Calculated properties

Formula, Space group, Case, Method, Remark, Result
excess Ru atom in non-crystalline LaAlO3, -, "net charge +2, mean of the cells", DD-PBE0 on r2SCAN geometries, not checked against measurements; a learned potential made the glass; a lower path may be missing, "Em (10 Å, from lowest-energy site) 3.47 eV"
a 4-atom Ni cluster on Ag(111), -, lowest heaped or upright form, r2SCAN+rVV10, -, "smallest Ni-Ni separation within the cluster 2.26 Å; minimum distance to surface Ag atoms 2.58 Å; net Bader charge of the cluster 0.24 e; ms of the cluster (Hirshfeld, net) 3.7 Bohr magnetons; energy to detach the cluster from the support with its shape held frozen (positive if bound) 5.80 eV"
amorphous In-Ga-Zn-O (In:Ga:Zn = 2:1:1), -, "O atom (of a hydroxyl; neighbours Ga at 1.93 Å (which has 5 O), In at 2.08 Å (6 O); H at 0.979 Å; 0.98 Å from the defect) at interstitial H (charge -1; as a hydroxyl; nearest metals Ga at 2.4 Å, In at 2.7 Å, In at 2.9 Å, Zn at 2.9 Å and In at 3.1 Å)", r2SCAN ΔSCF, "a learned potential made the glass; the structure isn't a minimum in HSE06; it may ionize in a larger cell; metals trap two of the electrons, and in HSE06 such forms are almost never as stable as charge +1; includes a lasting rearrangement of the glass; without the cell's charged background, about 0.2 eV higher per unit of positive charge", O 1s core-level binding energy shift relative to the O average in the defect-free film 1.19 eV
amorphous InGaZnO4, -, "O atom (bonded to 2 Ga and 1 Zn; 3.32 Å from the defect) at an O vacancy holding one H (charge -1; as H on metal; the missing O was bonded to 2 In and 1 Ga; nearest metals In at 1.9 Å, In at 2.5 Å, Ga at 3.1 Å, Ga at 3.7 Å and Ga at 3.8 Å)", LAK on r2SCAN geometries, "such values missed their lab check; a learned potential made the glass; it may ionize in a larger cell; metals trap two of the electrons, and in HSE06 such forms are almost never as stable as charge +1; the sign means little, as η is near 1", oxygen-17 quadrupolar coupling C_Q -4.72 MHz
the aqueous cleavage of the Ge-O bond of GeF3-OGe(OH)3 (a cluster model of GeO2) by H3PO4, -, "3 further explicit waters, etchant at 1 mol/L, associative path", ωB97M-V/SMD//B3LYP-D4, "this method missed its lab check; no saddle was found, so a constrained structure stands in for it; in ωB97M-V/SMD it lies below a neighboring minimum, so is no barrier from that side", Gibbs free energy of the first transition state (Ge-O bond formation and H transfer) relative to the separated reactants at 25 °C 14.8 kJ mol⁻¹
wurtzite Al0.75Sc0.25N with Zn on 12.5% of the cation sites and compensating vacancies on 4.17% of the N sites, -, "stress-free, one quasi-random Al30Sc12Zn6N46 cell, single domain", LDA, not checked against measurements, second-order elastic constant C11 270 GPa; second-order elastic constant C12 138 GPa; second-order elastic constant C13 117 GPa; second-order elastic constant C33 176 GPa; second-order elastic constant C44 88 GPa
periclase (magnesia), -, Zn interstitial (Zn_i), HSE06, a lower state may be missing; a charge may not be stable; the host's gap may be too narrow; this method missed its lab check, ε(2+/+) − Ev 5.07 eV; Ec − ε(2+/+) 1.47 eV; ε(+/0) − Ev 5.29 eV; Ec − ε(+/0) 1.25 eV
"methylated amorphous SiO2 as a model for SiOCH, with 2.8 Si–CH3 nm⁻² and 1.4 OH nm⁻²", -, "reaction OctPO3H2 → C8H18O3P* + H* (by O-H scission, opening one of the surface's Si-O bonds; OctPO3H2 = octylphosphonic acid), in-plane cell area 2.90 nm², pressure of the gas 10 Pa", transition-state theory on r2SCAN+rVV10, "this method missed its lab check on sticking probabilities; one patch of a glass that a learned potential made; the product can fall back, so it assumes a further step that takes 1 s; the slab may have a lower form; with estimated vibrations", "common logarithm of the net per-site reaction rate in s⁻¹ at 150 °C, competition from other reactions ignored -15.6; common logarithm of the net per-site reaction rate in s⁻¹ at 250 °C, competition from other reactions ignored -15.9; common logarithm of the net per-site reaction rate in s⁻¹ at 350 °C, competition from other reactions ignored -16.2; common logarithm of the net per-site reaction rate in s⁻¹ at 450 °C, competition from other reactions ignored -16.5"
gas-phase dissociation Rh(MeCp) → Rh + MeCp, -, -, PBE0-D3(BJ)//ωB97X-D3(BJ), not checked against measurements; a ground state's spin is unsure; an atom's spin-orbit lowering may be too small, bond dissociation energy (BDE) at 0 K 2.97 eV
"reactant-side complex (gas-phase protolysis, IrCl3 + CH3OH → Ir(CH3O)Cl2 + HCl)", -, in the S = 1 spin state, ωB97X-D3(BJ), -, entropy relative to the separated reactants at 298 K and 1 bar -157.3 J/(mol K); total Hirshfeld charge of the reactant 1 fragment -0.28 e; sum of atomic spin populations over the first reactant 1.95
"Si(100)-(2×1), with one Cl on each dimer atom", -, "etch step (*Si)2(*SiCl)Si• + NF3(g) → (*Si)2(*SiCl)SiF + NF2(g) (the dangling bond taking F from NF3), 1.18 nm² cell", HSE06-D3(BJ)//r2SCAN+rVV10, this method missed its lab check on barriers; semilocal DFT tends to lower or remove radicals' barriers, "activation barrier relative to the adsorbed reactants 0.26 eV; saddle-point energy relative to the separated-reactant asymptote 0.13 eV; E(TS) − E(adsorbed products) 3.36 eV; max(E_later − E_earlier) over all pairs of states on the reaction pathway, desorption included 0.26 eV"
gas-phase reaction CH2ICHO → CH2CHO + I, -, -, a collision-limit estimate on ωB97M(2)//PBE0-D3(BJ) with Lindemann falloff, not checked against measurements, "log10 of an upper bound on the rate constant in s⁻¹ at 300 °C, in 100 Pa of N2 -3.9"
reaction MoHCp(CO)3(g) + 10/3 O3(g) → Mo(s) + 5 CO2(g) + 3 CO(g) + 3 H2(g), -, -, ωB97M(2) with measured sublimation enthalpies, the same calculation in ωB97M-V missed its lab check, reaction enthalpy at 298 K -25.86 eV
N dangling bond (backed by two Si) near the interface of SiO2 on Si3N4 (model 2), -, distance from interface 2 into the amorphous Si3N4: 2.7 Å, HISS, one site in one model; shallow levels aren't counted; the defect moves or rebonds away from this site; probably a metastable form, "stable defect charge at EF − EV = 0, with EV that of a-Si3N4 1 e; stable charge state at the CBM of amorphous Si3N4 -1 e"
Ru2Si, Pnma, "freestanding (001) thin film (t = 0.99 nm), 16 atomic layers, Si termination top and bottom, bulk-truncated d12(Si–Ru) = 0.24 Å", PBEsol on rescaled r2SCAN geometries, this method missed its lab check on elements' work functions, Φ 4.58 eV
"acetic acid adsorbed on hydroxylated monoclinic HfO2(001), with 7.6 bridging OH per nm²", -, "molecular adsorption, coverage 0.95 nm⁻²", r2SCAN+rVV10, "at best metastable, as a reacted form is lower in r2SCAN+rVV10", "shortest O-Hf bond length between adsorbate and surface 2.29 Å; d_min(H···O) of O-H···O hydrogen bonds, adsorbate H to acceptor 1.54 Å; largest O-H bond length change upon adsorption 0.060 Å; largest C-O bond length change upon adsorption -0.059 Å; maximum adsorption-induced C–C bond length change -0.007 Å"
surface decomposition of RuCl4* to RuCl3* + Cl* on the Al termination of RuAl(100), -, -, rev-vdW-DF2, -, "length of the breaking Ru-Cl bond in the transition state 3.03 Å; absolute value of the transition-state imaginary frequency, frozen slab 127 cm-1; net adsorbate charge at the transition state from Bader analysis -3.07 e; zero-point energy correction to the forward activation energy -0.03 eV"
ligand substitution reaction [Bi(H2O)8]³⁺ + NH3 → [Bi(NH3)(H2O)7]³⁺ + H2O in water, -, -, ωB97M-V/SMD//B3LYP-D4 with no outer waters, this method missed its lab check; the method's mean absolute error on like measurements is 8.1 log units, log10 of the association constant at 25 °C 4.5; standard Gibbs free energy change for the reaction at 25 °C -25.9 kJ mol⁻¹
amorphous indium zinc oxide with an atomic In:Zn ratio of 1:1, -, "In atom (bonded to 5 O; 2.91 Å from the defect) at an O vacancy holding two H (charge 0; as two H on metals; the missing O was bonded to 3 In and 1 Zn; nearest metals Zn at 1.9 Å, In at 2.1 Å, In at 2.2 Å, In at 2.7 Å and Zn at 3.2 Å)", r²SCAN, "such values missed their lab check, which had only other elements; a learned potential made the glass", ¹¹⁵In C_Q 208 MHz; asymmetry parameter of the nuclear quadrupole interaction 0.14
"SiH2Cl2/Cu(111), clean surface", -, "molecular adsorption, coverage 1.14 nm⁻²", vdW-DF2, the same calculation in r2SCAN+rVV10 missed its lab check, "E_slab+ads − E_slab − E_ads,free -0.27 eV"
"aqueous conversion of [MnF2(OH)(H2O)]⁻ (distorted tetrahedral, sextet) to [MnF2(OH)]⁻ (trigonal planar, sextet)", -, mass-balanced with liquid-phase water, LC-ωPBE-D3(BJ)/SMD//B3LYP-D4 with no outer waters, not checked against measurements, standard Gibbs energy change at 25 °C 12.6 kJ mol⁻¹
an adlayer of atomic H on Sc/Si-terminated ScSi(010) (axes c < a < b), -, 1.16 nm² cell, harmonic free energies on RPBE//rev-vdW-DF2, "not checked against measurements; rough, and ignores reactions", "thermodynamic equilibrium coverage (T = 200 °C, p = 10 Pa H2) 0.0 per nm²; thermodynamic equilibrium coverage (T = 300 °C, p = 10 Pa H2) 0.0 per nm²; thermodynamic equilibrium coverage (T = 400 °C, p = 10 Pa H2) 0.0 per nm²"
amorphous In-Ga-Zn oxide (In:Ga:Zn = 5:1:3), -, "In atom (with a share of the trapped electrons; neighbours O at 2.15, 2.16, 2.35 and 2.35 Å; nearest metal Zn at 2.96 Å; 1.63 Å from the defect) at an O vacancy holding one H (charge -1; as H on metal; the missing O was bonded to 1 Ga and 2 Zn; nearest metals In at 1.6 Å, In at 1.8 Å, Zn at 1.9 Å, Zn at 3.5 Å and In at 3.6 Å)", LAK on r2SCAN geometries, "such values missed their lab check, which had only other elements; a learned potential made the glass; it may ionize in a larger cell; metals trap two of the electrons, and in HSE06 such forms are almost never as stable as charge +1", ¹¹⁵In C_Q 161 MHz; asymmetry parameter of the nuclear quadrupole interaction 0.40
CH2CHCCH adsorbed on Al-terminated θ-CuAl2(001), -, -, RPBE//rev-vdW-DF2, the same calculation in rev-vdW-DF2 missed its lab check on binding energies, Gibbs adsorption energy within the harmonic approximation at 200 °C and 10 Pa -0.37 eV; Gibbs adsorption energy within the harmonic approximation at 300 °C and 10 Pa -0.07 eV; Gibbs adsorption energy within the harmonic approximation at 400 °C and 10 Pa 0.23 eV
wurtzite GaN with 4.17% B on the cation sublattice, -, "film orientation (0001), -1% biaxial strain, single quasi-random Ga46B2N48 supercell, mono-domain", r2SCAN+rVV10, this method missed its lab check, "clamped-film piezoelectric coefficient d33,f along the film normal 1.42 pm/V"
interstitial H in amorphous In-Ga oxide (In:Ga = 1:1), -, "32 sampled sites that can trap electrons, Fermi level at the conduction band minimum", HSE06, a learned potential made the glass, fraction of sites with thermodynamically stable charge state +1 100 %
the gas-phase dissociative ionization e⁻ + SiOI2 → SiI2⁺ + O + 2 e⁻, -, -, PBE0-D3(BJ)//ωB97X-D3(BJ), not checked against measurements, "Eth (thermochemical, 0 K) 13.93 eV"
"Pca2₁ HfO2 with 6.25% Ba on cation sites, compensated by vacancies on 3.12% of O sites", -, "zero pressure, single Hf30Ba2O62 SQS realization, lowest switching path found with all atoms free to move independently, 32 f.u.", HSE06 on r2SCAN+rVV10 geometries, -, calculated band gap Eg (at the transition state) 5.58 eV
gas-phase reaction CH2CHCHCH2 → CH2CHCCH + H2, -, -, optB88-vdW//PBE0-D3(BJ), not checked against measurements, "heat of reaction, ΔH, at 298 K 173.6 kJ mol⁻¹"
4H-silicon carbide, -, "complex formed by an O interstitial and a N interstitial (O_i–N_i), 4H polytype, charge +2, spin 1/2, about Cs symmetry, nucleus: Si with 4 C at 1.85 to 1.90 Å, 2.77 Å from the atom with the most spin, mean of 2 alike", HSE06, -, site spin magnetisation (Voronoi-cell integration) 0.037 electrons; integrated s spin density inside the atomic PAW sphere 0.006 electrons; net p-electron spin within the atom's projector augmented-wave sphere 0.022 electrons; d-orbital spin population in the atom's PAW sphere 0.005 electrons
reaction TaCp(NH)(CO)* → TaCp(CO)* + NH* on N-terminated ε-TaN(10-11), -, -, rev-vdW-DF2, this method puts whole depositions too far uphill, reaction energy with each species adsorbed separately -0.57 eV
reaction [ZrF4(H2O)4] + F⁻ ⇌ [ZrF5(H2O)]⁻ + 3 H2O in aqueous solution, -, -, r2SCAN-D4/SMD//B3LYP-D4 with 12 explicit outer waters, the same calculation in ωB97M-V/SMD missed its lab check; the method's mean absolute error on like measurements is 1.9 log units, log10 of the association constant at 25 °C 3.2